Zn3MgTe4 [P-43m] / PET-OMat-S (machine-learned potential) / ΔE_mix vs. F-43m MgTe and F-43m ZnTe: 11.10 meV/atom